[PBEsol] MgZnO2(001) surface (space group I41/amd, #141), 8.5 Å thick film: surface formation energy = 0.9 J m⁻²
[optB88-vdW] Zr4RuRh(101) surface (space group P4/mmm, #123), 12.5 Å thick film (remark: doubtful: it includes the strain energy of another functional's geometry): surface formation energy = 2.1 J m⁻²
[SevenNet-l3i5 (machine-learned potential)] Mg2Zn3S2Te3(11-20) surface (space group R3m, #160), 8.4 Å thick film: surface formation energy = 0.2 J m⁻²
[PBEsol] CsPbTlBr6 (space group P312), (11-20) surface, 11.3 Å film: surface formation energy = 0.1 J m⁻²
[SCAN+rVV10] CdHgZnSe3(010) surface (space group Cm, #8), 4.2 Å thick film (remark: doubtful: it includes the strain energy of another functional's geometry): surface formation energy = 0.3 J m⁻²
[r2SCAN] Ti3Co2Cu(10-10) surface (space group P-3m1, #164), 14.5 Å thick film (remark: doubtful): surface formation energy = 2.4 J m⁻²
[r²SCAN+rVV10] Ni6Cu5Al(001) surface (space group Immm, #71), 10.7 Å thick film: surface formation energy = 2.5 J m⁻²
[PET-MAD-S 1.6 (machine-learned potential)] CuHgSI(100) surface (space group Pna21, #33), 10.6 Å thick film: surface formation energy = 0.2 J m⁻²